Simulation summary

We ran r²SCAN+rVV10 on Sn2ZrS4Te2 (P-3m1) (-0.75% [11-20] uniaxial strain) and found that its mean transverse strain is 0.239 %.
When Hf3Ta2WN6 (P3m1) (-3% [11-20] uniaxial strain) is calculated with r²SCAN, the mean transverse strain is 0.787 %.
When YRh2P2 (P4/nmm) (+1% uniaxial strain along [001]) is calculated with r²SCAN, the mean transverse strain is -0.375 %.
We ran r²SCAN on Zr2WTi2C5 (R3m) (-1% [0001] uniaxial strain) and found that its mean transverse strain is 0.232 %.
When copper iron disulfide (I-4) (+4.5% [001] uniaxial strain) is calculated with GGA-PBEsol, the mean transverse strain is -1.887 %.
We ran GGA-PBEsol on LiSmPd2P2 (P-3m1) (+2.4% [1-100] uniaxial strain) and found that its mean transverse strain is -0.851 %.
We ran r²SCAN on ScInAlN3 (P3m1) (-2.4% uniaxial strain along [0001]) and found that its mean transverse strain is 0.836 %.
We ran r²SCAN on Fe2NiB (I-4) (+1% [001] uniaxial strain) and found that its mean transverse strain is -0.249 %.
We ran GGA-PBEsol on MnFe4Al3 (P4/mmm) (+2% uniaxial strain along [001]) and found that its mean transverse strain is -0.635 %.
We ran GGA-PBEsol on PuAl3 (R-3m) (+2.4% [11-20] uniaxial strain) (remark: not the ground state) and found that its mean transverse strain is -0.618 %.
We ran r²SCAN on Mg3Cu2Zn2P4 (P-3m1) (-1.6% [11-20] uniaxial strain) and found that its mean transverse strain is 0.504 %.
We ran GGA-PBEsol on FeCoPt5 (R3m) (+0.5% uniaxial strain along [0001]) and found that its mean transverse strain is -0.129 %.
We ran r²SCAN+rVV10 on W3Se2Te4 (P3m1) (+0.8% uniaxial strain along [1-100]) and found that its mean transverse strain is -0.147 %.
We ran r²SCAN on calcite-type iron(III) borate (+2% [0001] uniaxial strain) and found that its mean transverse strain is -0.403 %.
We ran r²SCAN+rVV10 on Ge2TeSe (P4/mmm) (-1% [110] uniaxial strain) and found that its mean transverse strain is -0.009 %.
When HfNi2Si2 (I4/mmm) (+1% [110] uniaxial strain) is calculated with r²SCAN, the mean transverse strain is -0.297 %.